Calculated properties

| Crystal | Case | Functional | Remark | Initial-state contribution to the O 1s binding energy shift from the average over O atoms in the defect-free film [eV] | Initial-state ΔBE(O 1s) vs. the same atom without the defect [eV] |
|---|---|---|---|---|---|
| amorphous InGaZnO4 of low density (5.53 g/cm³) | O atom (bonded to 1 In, 1 Ga and 1 Zn; 2.96 Å from the defect) at interstitial H (charge -1; as H on metal; nearest metals Zn at 1.7 Å, In at 1.9 Å, Ga at 3.1 Å, Ga at 3.4 Å and Zn at 3.4 Å) | r2SCAN meta-GGA | not checked against measurements; a learned potential made the glass; usually not the lowest form at this charge; without the cell's charged background, about 0.2 eV higher per unit of positive charge; with the core hole its sign may differ | -0.08 | -0.14 |